initially bare Ge(100), with buckled dimers (p(2×2)), after adsorbing 9.4 Br per nm², removal of one surface atom as GeBr3(g), 1.28 nm² cell by r²SCAN+rVV10 (remark: not checked against measurements; a rebuilt layer, which a real surface needn't reach; an upper bound) -> removal energy (at the easiest site found, with any ligands taken from the surface) 1.91 eV